- Ba2ScGaO5 (Imma): r2SCAN shifted to the HSE06 gap long-wavelength refractive index 1.93, high-frequency relative permittivity 3.72, n(589 nm) 1.97, long-wavelength Δn 0.019, birefringence Δn at 589 nm 0.020, Abbe coefficient 37
- KCuThSeS2 (Cmcm): r2SCAN+rVV10 shifted to the HSE06 gap long-wavelength refractive index 2.34, high-frequency relative permittivity 5.48, n(589 nm) 2.48, long-wavelength Δn 0.252, birefringence Δn at 589 nm 0.321, Abbe coefficient 12